{"formula": "C2GeN4", "sg": "Pn-3m", "xc": "PET-OMat-S (machine-learned potential)", "energy of formation [eV per atom]": 0.16}
{"formula": "AuCl3Co", "sg": "Cmc21", "xc": "rev-vdW-DF2", "volume [Å³ per atom]": 21.8}
{"formula": "Ag2CaPbSSe3", "sg": "P1", "case": "external pressure of 1.5 GPa", "xc": "DFT-PBEsol", "volume [Å³ per atom]": 23.5}
{"formula": "InNiSn", "sg": "F-43m", "xc": "DFT-PBEsol", "lowest optical phonon at the zone centre (negative if imaginary) [cm⁻¹]": 141.7}
{"formula": "CaSnC2O6", "sg": "R-3", "case": "+3% biaxial strain in the (0001) plane", "xc": "DFT-r2SCAN", "remark": "doubtful", "hole mass (harmonic mean over directions) [m_e]": 2.555}
{"formula": "Cu4SSc4Se7", "sg": "Imm2", "xc": "PET-MAD-S 1.6 (machine-learned potential)", "energy of formation [eV per atom]": -1.17}
{"formula": "Ni2CoAuSe8", "sg": "C2/m", "xc": "PET-OMat-S (machine-learned potential)", "lowest optical phonon at the zone centre (negative if imaginary) [cm⁻¹]": 72.14}
{"formula": "Ge2SiSnTe8", "sg": "P-4", "xc": "DFT (LDA)", "remark": "doubtful: the gap is so narrow that the bands may be crossed or inverted", "calculated smallest direct gap [eV]": 0.158}